Computed values

Task: estimate the PBEsol ΔSCF on r²SCAN+rVV10 geometries result for an N atom (bonded to 2 C and Si, and to Mo of the surface) of intact adsorbed SiMe3(NMe2) on bare Mo(110) (coverage 0.89 per nm²) (remark: its lab check passed, but had no case like this; at best metastable, as a reacted form is lower).
Answer: N 1s XPS peak position on a Fermi-referenced binding-energy scale calibrated with one measured line 399.74 eV

Task: estimate the r²SCAN + T-matrix and Boltzmann transport result for I on C's site in 3C-SiC [F-43m] (charge +3, no free-carrier scattering, 1e20 defects/cm³) (remark: this method missed its lab check on dopants that give free carriers; the defect's scattering is probably a little low; may not be converged in the phonon mesh).
Answer: κ_lat at 300 K with the defect modeled as a pure force-constant perturbation 297 W/(m K)

Q: What does PBE0-D3(BJ)//ωB97X-D3(BJ) give for SiFClBrI → SiFBrI + Cl (gas phase) (remark: not checked against measurements)?
A: The D_0 is 4.49 eV.

Q: What does r²SCAN give for the P63mc phase of ZnO incorporating 1.2×10²¹ Al atoms per cm³ in place of 2.78% of its Zn atoms (periodically doped with neutral impurities, r2SCAN cell parameters from before doping, excluding SOC) (remark: not checked against measurements)?
A: The Fermi energy measured from the bottom of the conduction band for rigid filling of the undoped host bands with as many electrons is 1.216 eV and the DOS at the Fermi level in the rigid-band approximation (undoped host, same electron density) is 2e+21 per eV per cm³.

Task: estimate the ωB97M-V//ωB97X-D3(BJ) result for CaH2⁺(g) dissociating from its rearranged geometry to CaH⁺(g) and H(g) (remark: not checked against measurements).
Answer: dissociation energy D_0 2.11 eV

Q: What does r²SCAN + spin-orbit coupling give for LiMg2Tl [Fm-3m] (r2SCAN structure) (remark: the lattice has imaginary phonons at 295 K in one or more functionals)?
A: The Sharvin conductance per unit area through the (001) plane is 0.278 ×10¹⁵ S/m², the Sharvin conductance per unit area through the (110) plane is 0.290 ×10¹⁵ S/m² and the Sharvin conductance per unit area through the (111) plane is 0.285 ×10¹⁵ S/m².

Task: estimate the LDA on r²SCAN+rVV10 geometries result for an isolated AlN(0001) slab of 6 cation planes built from the P6_3mc wurtzite phase (2×2 slab, positive and negative faces covered with NH2⁻ and H⁺, respectively, at 4 per 33 Å² each) (remark: not checked against measurements; unsure, as the film's gap is nearly or fully closed in r2SCAN+rVV10; includes the effect of the field from its faces' net charge).
Answer: slab energy in excess of the bulk crystal and free NH3 at 0 K, divided by the total area of both surfaces 0.624 J m-2, E − E(bulk P63mc wurtzite + free NH3) at 0 K 108.2 meV per cation and total-energy change per pair of compensating surface charges, relative to the bare film, with NH3 consumed (negative if favored) -3.210 eV

Q: What does r²SCAN-D4//ωB97X-D3(BJ) give for the gas-phase dissociative electron attachment e⁻ + Hf(NMe2)(OH) → Hf(NMe2) + OH⁻ (remark: not checked against measurements)?
A: The thermodynamic energy threshold E_thr at 0 K is 3.80 eV.